With HSE06 ΔSCF on r2SCAN+rVV10 geometries, we obtain for a C atom (in C2H3O2; bonded to 2 O and C) of reacted acetic acid (split into C2H3O2 (on Ti) and H (on O)) on bare rutile TiO2(110) (coverage 0.87 per nm²) (remark: other products may be lower; less sure, as electrons probably drifted into a level that the hole pulls down) a core-level C 1s binding energy (from the vacuum level of the adsorbate-free surface, calibrated to one measured line) of 294.95 eV.
Calculations on cobalt substituting for lanthanum (Co(La)) in hexagonal La2O3 [P-3m1] (net spin 5 μB at charge +1 and 4 μB at charge 0) with r2SCAN meta-GGA (remark: such energies were too low in their lab check) yield a vertical emission energy if radiative (electron capture at charge +1) of 2.37 eV and a vertical photoionization energy (electron release from charge 0) of 4.19 eV.
With harmonic transition-state theory on r2SCAN+rVV10//rev-vdW-DF2, we obtain for the reaction Zr(CH3)F3* + H* → ZrF3* + CH4* on Al-terminated D023-ZrAl3(110) (remark: the same calculation in rev-vdW-DF2 missed its lab check on barriers; the saddle is only one stage's, and another may be higher; DFT didn't follow the whole path) a log10 of the forward rate constant in s⁻¹ (200 °C, per site at unit coverages) of 3.3, a log10 of the forward rate constant in s⁻¹ (300 °C, per site at unit coverages) of 5.1, a log10 of the forward rate constant in s⁻¹ (400 °C, per site at unit coverages) of 6.4 and a log10 of the backward rate constant in s⁻¹ (300 °C, per site at unit coverages) of 7.7.
Calculations on one H2O molecule in a-GeO2 with PBE0-D3(BJ) on r2SCAN+rVV10 geometries (remark: not checked against measurements; a learned potential made the glass) yield a solution energy at the lowest site (from the free gas, negative if bound, median over 5 cells) of -0.77 eV.
Calculations on an In atom (bonded to 5 O at 2.04 to 2.35 Å) in In-Ga-Zn oxide (amorphous, 1:3:6 metal atomic ratio) (defect-free, quenched sample 5) with r2SCAN meta-GGA (remark: such values missed their lab check, which had only other elements; a learned potential made the glass) yield a quadrupole coupling C_Q of ¹¹⁵In of -138 MHz and a field-gradient asymmetry η of 0.77.
Calculations on Ba on Hf's site next to interstitial H in monoclinic HfO2 [P21/c] (net spin 1 μB at charge 0 and 0 μB at charge -1, in a metastable form at charge -1) with HSE06 hybrid DFT (remark: one charge is never the lowest (negative U)) yield a transition level above valence band (0/-1) of 1.37 eV and a transition level below conduction band (0/-1) of 4.35 eV.
Calculations on the reaction SnH3* + H* → SnH2* + H2(g) (elimination from an adsorbed fragment; the group's H leaves with the other site's H) at the two atoms of one dimer (Ge-SnH3 and Ge-H) on 2×1-reconstructed Ge(001), otherwise H-terminated (2.56 nm² cell) with r2SCAN+rVV10 (remark: not checked against measurements; the path's product lies well above the lowest) yield a reverse barrier (from the adsorbed products) of 0.09 eV.
With r2SCAN+rVV10, we obtain for antipolar orthorhombic (Pbca) ZrO2 with Sn on 6.25% of the cation sites (clamped to the polar phase's (111) plane at 0% biaxial strain, in its own lowest orientation, one quasi-random Zr30Sn2O64 cell) (remark: not checked against measurements) a shortest edge of the pseudocubic cell of 5.039 Å, a middle edge of the pseudocubic cell of 5.084 Å and a longest edge of the pseudocubic cell of 5.264 Å.
With r2SCAN meta-GGA, we obtain for an O atom (bonded to 3 Ga; 2.93 Å from the defect) at an O vacancy holding two H (charge 0; as two H on metals; the missing O was bonded to 3 Ga; nearest metals Ga at 1.9 Å, Ga at 2.2 Å, Ga at 2.6 Å, Ga at 2.7 Å and Ga at 2.9 Å) in amorphous Ga2O3 (remark: such values missed their lab check; a learned potential made the glass) a quadrupole coupling C_Q of ¹⁷O of 4.94 MHz and a field-gradient asymmetry η of 0.28.
With GGA-PBEsol, we obtain for manganese substituting for zinc (Mn(Zn)) in B4 ZnO (neutral, 5 unpaired electrons) a distance from Mn to O (the 4 nearest O) of 2.01 Å and a stretching force constant between Mn and O (the 4 nearest O) of 5.9 eV/Å².
Calculations on NiCl on Al/Ni-terminated NiAl(110) with 7.5 preadsorbed Cl atoms/nm² (0.94 nm² cell) with RPBE//rev-vdW-DF2 (remark: the same calculation in rev-vdW-DF2 missed its lab check on clean surfaces) yield a formation energy (against Ni(s), HCl(g) and H2(g)) of 0.20 eV and a change in adsorption energy from the clean surface (positive if weaker) of 0.41 eV.
Calculations on an O atom (bonded to 4 Zn; 3.52 Å from the defect) at an O vacancy (charge +2; the missing O was bonded to 1 In, 1 Ga and 2 Zn; nearest metals Zn at 2.2 Å, Ga at 2.3 Å, Zn at 2.4 Å, In at 2.6 Å and Zn at 3.4 Å) in In-Ga-Zn oxide (amorphous, 2:1:3 metal atomic ratio) with HSE06 on r2SCAN geometries (remark: such values missed their lab check; a learned potential made the glass) yield a quadrupole coupling C_Q of ¹⁷O of -2.73 MHz.
With PBEsol on HSE06 geometries, we obtain for the magnesium–tungsten complex (Mg(Zn)–W(In)) in InGaZnO4 [P2/m] (Ga and Zn ordered in rows, charge +2, spin 1/2, on the In site with 6 O at a mean 2.19 Å, about C1 symmetry, nucleus: W with 6 O at 1.92 to 2.04 Å, part of the defect and with the most spin) (remark: transition-metal guests' couplings missed their lab check; sensitive to the k-mesh; the orbital term is left out, and may be large; the isotropic part lacks core polarization) an axial ¹⁸³W hyperfine coupling b (A∥ = a + 2b) of -28.8 MHz.
With r2SCAN meta-GGA, we obtain for boron substituting for indium (B(In)) in ordered In0.25Al0.75As [P-43m] (an ordered alloy) a Bader charge of the B atom (defect charge 0) of 0.26 e.
Calculations on an O atom (neighbours Zn at 1.94 Å (which has 4 O), Zn at 2.03 Å (3 O), In at 2.11 Å (5 O), Zn at 2.22 Å (5 O); 3.25 Å from the defect) at an O vacancy (charge 0; the missing O was bonded to 3 In and 2 Zn; nearest metals Zn at 1.6 Å, In at 1.9 Å, In at 2.4 Å, Zn at 2.4 Å and In at 2.7 Å) in non-crystalline In-Zn oxide of metal composition In:Zn = 1:2 with r2SCAN with half a core hole (remark: such values missed their lab check; a learned potential made the glass; includes a lasting rearrangement of the glass) yield a shift of the onset of the O K-edge absorption (relative to the same atom without the defect) of -0.73 eV and a shift of the centroid of the O K-edge absorption (relative to the same atom without the defect) of 0.10 eV.
Calculations on O on N's site next to Si on Al's site in wurtzite AlN [P63mc] (charge +1, spin 1/2, about Cs symmetry, nucleus: N with 1 Si at 1.78 Å and 3 Al at 1.91 to 1.95 Å, 1.78 Å from the atom with the most spin) with r2SCAN on HSE06 geometries (remark: this charge is never the stable one; in a test radical the isotropic part was over 25% off the all-electron value) yield an isotropic ¹⁴N hyperfine coupling a of 31.9 MHz and an axial ¹⁴N hyperfine coupling b (A∥ = a + 2b) of 3.72 MHz.